Simulation summary

* Ca3Ti2Si4O14 (C2/c): r²SCAN+U electron mass (along c) 2.0 m_e, electron mass (along b) 21 m_e
* tetragonal RbYS₄ (P4/nbm): r2SCAN electron mass (in the ab plane) 0.44 m_e, electron mass (along c) 4.5 m_e
* monoclinic ErCrO₄(OH) (P2₁/c): r2SCAN electron mass (at 12° from a) 8.3 m_e, electron mass (along b) 14 m_e, electron mass (at 12° from the normal to the ab plane) 24 m_e
* triclinic Pb₂CoTeO₆ (P-1): r²SCAN+U electron mass (at 10° from [110]) 0.52 m_e, electron mass (at 24° from [1−11]) 0.69 m_e, electron mass (at 11° from [10−1]) 0.77 m_e
* orthorhombic Sr₂GaCmO₅ (Fmmm): r2SCAN electron mass (along c) 0.42 m_e, electron mass (along b) 0.51 m_e, electron mass (along a) 0.54 m_e
* Bi3NF6 (Pbcm): r2SCAN electron mass (along a) 0.54 m_e, electron mass (along b) 0.59 m_e, electron mass (along c) 3.8 m_e
* Rb2PaMoO6 (I4/mmm): r2SCAN electron mass (in the ab plane) 1.9 m_e, electron mass (along c) 1.1 m_e
* monoclinic ScI₂Cl (C2/m): r²SCAN+rVV10 electron mass (along b) 2.5 m_e, electron mass (at 15° from a) 3.3 m_e, electron mass (at 15° from the normal to the ab plane) 6.7 m_e
* rhombohedral Cd₃GeBr₈ (R-3m): r²SCAN+rVV10 electron mass (in the ab plane) 0.32 m_e, electron mass (along c) 0.36 m_e
* triclinic Cs₄CdGe₂O₇ (P-1): r2SCAN electron mass (at 15° from [111]) 0.41 m_e, electron mass (at 12° from [1−11]) 0.49 m_e, electron mass (at 13° from [10−1]) 0.56 m_e
* monoclinic Li₂CdZrSe₄ (P2/m): r2SCAN electron mass (along b) 0.24 m_e, electron mass (along [101]) 0.70 m_e, electron mass (along [10−1]) 16 m_e
* Ca3PbPo4 (Pmmm): r²SCAN+rVV10 electron mass (along b) 0.048 m_e, electron mass (along a) 1.6 m_e, electron mass (along c) 5.8 m_e
* monoclinic K₂Li₂CdF₆ (C2/m): r2SCAN electron mass (at 9° from c) 0.60 m_e, electron mass (along b) 0.66 m_e, electron mass (at 9° from the normal to the bc plane) 0.70 m_e
* orthorhombic RuSi₂ (Cmce): r2SCAN electron mass (along b) 0.83 m_e, electron mass (along a) 1.4 m_e, electron mass (along c) 2.6 m_e
* monoclinic K₂TiBr₄F₂ (C2/m): r²SCAN+rVV10 electron mass (along b) 1.3 m_e, electron mass (at 5° from [10−1]) 19 m_e
* Tl3CePu2S6 (C2/m): r²SCAN+rVV10 electron mass (along b) 4.1 m_e, electron mass (at 2° from a) 5.1 m_e, electron mass (at 2° from the normal to the ab plane) 23 m_e
* orthorhombic FrHgPo (Immm): r²SCAN+rVV10 electron mass (along c) 0.053 m_e, electron mass (along a) 0.12 m_e, electron mass (along b) 20 m_e
* monoclinic TaMoS₄ (Pm): r²SCAN+rVV10 electron mass (at 2° from a) 0.49 m_e, electron mass (along b) 1.1 m_e, electron mass (at 2° from the normal to the ab plane) 17 m_e
* triclinic CsTiSeS₂ (P-1): r²SCAN+rVV10 electron mass (at 3° from a) 0.70 m_e, electron mass (at 12° from the normal to the ab plane) 11 m_e, electron mass (at 22° from b) 18 m_e
* orthorhombic BaNiCl₅ (Immm): r²SCAN+U+rVV10 electron mass (along b) 0.80 m_e
* rhombohedral Fr₃Rb₅H₈ (R-3m): r²SCAN+rVV10 electron mass (in the ab plane) 0.47 m_e, electron mass (along c) 0.57 m_e
* monoclinic Pb₂ReO₅ (P2/c): r2SCAN electron mass (along a) 1.1 m_e, electron mass (normal to the ab plane) 5.7 m_e, electron mass (along b) 7.5 m_e
* trigonal PbB₁₂H₁₂ (P31c): r2SCAN electron mass (in the ab plane) 1.4 m_e, electron mass (along c) 1.2 m_e
* Ba2Np2O7 (Imma): r2SCAN electron mass (along a) 1.6 m_e, electron mass (along b) 6.9 m_e, electron mass (along c) 10 m_e